Task: estimate the DFT (r2SCAN) result for a Ca substitutional on Te in alpha-tellurium(IV) oxide.
Answer: closest calcium–oxygen distance, charge state 0 2.27 Å, magnitude of the Ca displacement from its lattice site for defect charge 0 0.46 Å, closest calcium–oxygen distance, charge state -2 2.26 Å and magnitude of the Ca displacement from its lattice site for defect charge -2 0.37 Å

Task: estimate the DD-RSH-CAM result for a Ca substitutional on Ga in corundum-type gallium sesquioxide.
Answer: closest calcium–oxygen distance, charge state +2 2.17 Å, magnitude of the Ca displacement from its lattice site for defect charge +2 0.17 Å, closest calcium–oxygen distance, charge state +1 2.13 Å, magnitude of the Ca displacement from its lattice site for defect charge +1 0.16 Å, closest calcium–oxygen distance, charge state -1 2.13 Å and magnitude of the Ca displacement from its lattice site for defect charge -1 0.17 Å